Computed values

a-InGaZnO4, Zn atom (with a share of the trapped electrons; neighbours O at 1.87 and 2.07 Å; H at 2.20 Å; nearest metal Ga at 2.32 Å; 1.87 Å from the defect) at an O vacancy holding one H (charge -1; as H on metal; the missing O was bonded to 1 Ga and 2 Zn; nearest metals Zn at 1.9 Å, Ga at 2.0 Å, Zn at 2.1 Å, Ga at 2.6 Å and Zn at 2.9 Å) by r2SCAN (remark: a learned potential made the glass; metals trap two of the electrons, and in HSE06 such forms are almost never as stable as charge +1; includes a lasting rearrangement of the glass) → gain of s electrons in the atom's sphere (relative to the same atom without the defect) 0.12
amorphous indium zinc oxide with an atomic In:Zn ratio of 1:5, In atom (with a share of the trapped electrons; neighbours O at 2.20, 2.20, 2.25 and 2.46 Å; nearest metal Zn at 2.85 Å; 3.07 Å from the defect) at interstitial H (charge -1; as a hydroxyl; nearest metals Zn at 2.3 Å, Zn at 2.4 Å, Zn at 2.4 Å, Zn at 2.5 Å and In at 2.8 Å) by r2SCAN (remark: a learned potential made the glass; it may ionize in a larger cell; metals trap two of the electrons, and in HSE06 such forms are almost never as stable as charge +1) → gain of s electrons in the atom's sphere (relative to the same atom without the defect) 0.16
amorphous In-Ga-Zn oxide (In:Ga:Zn = 5:1:6), In atom (with a share of the trapped electrons; neighbours O at 2.08, 2.16, 2.27 and 2.30 Å; nearest metal Ga at 2.85 Å; 1.77 Å from the defect) at an O vacancy (charge 0; the missing O was bonded to 1 In, 1 Ga and 2 Zn; nearest metals Ga at 1.7 Å, In at 1.8 Å, Zn at 1.9 Å, Zn at 2.8 Å and Zn at 2.9 Å) by r2SCAN (remark: a learned potential made the glass) → gain of s electrons in the atom's sphere (relative to the same atom without the defect) 0.11
amorphous In-Ga oxide (In:Ga = 3:1), In atom (with a share of the trapped electrons; neighbours O at 2.11, 2.17, 2.28 and 2.58 Å; nearest metal In at 2.79 Å; 2.97 Å from the defect) at an O vacancy holding one H (charge -1; as H on metal; the missing O was bonded to 3 In and 1 Ga; nearest metals Ga at 1.6 Å, In at 2.3 Å, In at 2.6 Å, In at 3.0 Å and In at 3.6 Å) by r2SCAN (remark: a learned potential made the glass; it may ionize in a larger cell; metals trap two of the electrons, and in HSE06 such forms are almost never as stable as charge +1) → gain of s electrons in the atom's sphere (relative to the same atom without the defect) 0.16
amorphous oxide with a metal composition of In:Ga:Zn = 10:1:1, In atom (with a share of the trapped electrons; neighbours O at 2.07, 2.17 and 2.32 Å; nearest metal Zn at 2.65 Å; 2.45 Å from the defect) at interstitial H (charge -1; as a hydroxyl; nearest metals In at 2.4 Å, In at 2.5 Å, In at 2.6 Å, In at 2.9 Å and In at 3.1 Å) by r2SCAN (remark: a learned potential made the glass; it may ionize in a larger cell; metals trap two of the electrons, and in HSE06 such forms are almost never as stable as charge +1) → gain of s electrons in the atom's sphere (relative to the same atom without the defect) 0.22
amorphous In-Ga-Zn oxide (In:Ga:Zn = 3:1:1), In atom (with a share of the trapped electrons; neighbours O at 2.24, 2.31, 2.34, 2.36 and 2.47 Å; nearest metal Zn at 3.04 Å; 3.02 Å from the defect) at interstitial H (charge -1; as a hydroxyl; nearest metals In at 2.7 Å, In at 2.7 Å, In at 3.0 Å, In at 3.3 Å and In at 3.5 Å) by r2SCAN (remark: a learned potential made the glass; it may ionize in a larger cell; metals trap two of the electrons, and in HSE06 such forms are almost never as stable as charge +1) → gain of s electrons in the atom's sphere (relative to the same atom without the defect) 0.18
amorphous Ga-Zn oxide (Ga:Zn = 2:1), Ga atom (with a share of the trapped electrons; neighbours O at 1.94, 1.94 and 2.23 Å; H at 1.76 Å; nearest metal Ga at 2.50 Å; 1.74 Å from the defect) at an O vacancy holding one H (charge -1; as H on metal; the missing O was bonded to 2 Ga and 2 Zn; nearest metals Ga at 1.1 Å, Ga at 1.7 Å, Zn at 2.5 Å, Ga at 3.2 Å and Zn at 3.4 Å) by r2SCAN (remark: a learned potential made the glass; metals trap two of the electrons, and in HSE06 such forms are almost never as stable as charge +1; includes a lasting rearrangement of the glass) → gain of s electrons in the atom's sphere (relative to the same atom without the defect) 0.10
amorphous oxide with a metal composition of In:Ga:Zn = 2:1:1, Zn atom (with a share of the trapped electrons; neighbours O at 1.92 and 1.95 Å; nearest metal Ga at 2.45 Å; 1.55 Å from the defect) at an O vacancy (charge 0; the missing O was bonded to 1 In, 1 Ga and 1 Zn; nearest metals Zn at 1.5 Å, Ga at 1.7 Å, In at 2.1 Å, Ga at 2.9 Å and Zn at 3.5 Å) by r2SCAN (remark: a learned potential made the glass) → gain of s electrons in the atom's sphere (relative to the same atom without the defect) 0.10
a-In2O3, In atom (with a share of the trapped electrons; neighbours O at 2.08, 2.12, 2.31 and 2.39 Å; nearest metal In at 2.80 Å; 1.97 Å from the defect) at an O vacancy (charge 0; the missing O was bonded to 4 In; nearest metals In at 1.8 Å, In at 2.0 Å, In at 2.6 Å, In at 3.0 Å and In at 3.7 Å) by r2SCAN (remark: a learned potential made the glass; it may ionize in a larger cell) → gain of s electrons in the atom's sphere (relative to the same atom without the defect) 0.14
amorphous oxide with a metal composition of In:Ga:Zn = 1:1:4, In atom (with a share of the trapped electrons; neighbours O at 2.14 and 2.20 Å; nearest metal Zn at 2.62 Å; 3.81 Å from the defect) at an O vacancy holding one H (charge -1; as H on metal; the missing O was bonded to 1 Ga and 2 Zn; nearest metals Ga at 1.9 Å, Zn at 2.0 Å, Zn at 2.5 Å, Zn at 3.5 Å and Zn at 3.6 Å) by r2SCAN (remark: a learned potential made the glass; metals trap two of the electrons, and in HSE06 such forms are almost never as stable as charge +1; includes a lasting rearrangement of the glass) → gain of s electrons in the atom's sphere (relative to the same atom without the defect) 0.40
a-Ga2O3, Ga atom (with a share of the trapped electrons; neighbours O at 1.86, 1.94, 1.94 and 2.12 Å; nearest metal Ga at 2.54 Å; 1.7 Å from the defect) at an O vacancy (charge 0; the missing O was bonded to 3 Ga; nearest metals Ga at 1.5 Å, Ga at 1.7 Å, Ga at 2.0 Å, Ga at 2.8 Å and Ga at 3.1 Å) by r2SCAN (remark: a learned potential made the glass) → gain of s electrons in the atom's sphere (relative to the same atom without the defect) 0.06
amorphous oxide with a metal composition of In:Ga:Zn = 3:1:2, In atom (with a share of the trapped electrons; neighbours O at 2.19, 2.19 and 2.23 Å; H at 2.33 Å; nearest metal In at 3.02 Å; 2.1 Å from the defect) at an O vacancy holding one H (charge -1; as H on metal; the missing O was bonded to 2 In, 1 Ga and 1 Zn; nearest metals Zn at 1.9 Å, Ga at 2.0 Å, In at 2.1 Å, In at 2.4 Å and Ga at 3.4 Å) by r2SCAN (remark: a learned potential made the glass; it may ionize in a larger cell; metals trap two of the electrons, and in HSE06 such forms are almost never as stable as charge +1) → gain of s electrons in the atom's sphere (relative to the same atom without the defect) 0.16